Task: estimate the r²SCAN result for corundum (Al2O3) (temperature: 600).
Answer: κL along the highest-κ direction at 600 K (r2SCAN, BTE) 16.61 W m-1 K-1, isotope-pure κph at T = 600 K, averaged over directions (BTE, r2SCAN) 15.86 W m-1 K-1, four-phonon contribution to the total scattering rate of heat-carrying phonons at 600 K (BTE, r2SCAN) 7.0 %, r2SCAN BTE mean free path Λ50 at 50% thermal conductivity accumulation at 600 K 15.2 nm, r2SCAN-BTE κl ∥ a at 600 K 15.47 W m-1 K-1 and κph(600 K) parallel to b from the Peierls–Boltzmann equation at the r²SCAN level 15.47 W m-1 K-1

Task: estimate the r²SCAN result for Sr2Ge [Fm-3m] (temperature: 600).
Answer: κL along the highest-κ direction at 600 K (r2SCAN, BTE) 1.77 W m-1 K-1, isotope-pure κph at T = 600 K, averaged over directions (BTE, r2SCAN) 1.78 W m-1 K-1, four-phonon contribution to the total scattering rate of heat-carrying phonons at 600 K (BTE, r2SCAN) 13.0 %, r2SCAN BTE mean free path Λ50 at 50% thermal conductivity accumulation at 600 K 11.2 nm, r2SCAN-BTE κl ∥ a at 600 K 1.77 W m-1 K-1 and κph(600 K) parallel to b from the Peierls–Boltzmann equation at the r²SCAN level 1.77 W m-1 K-1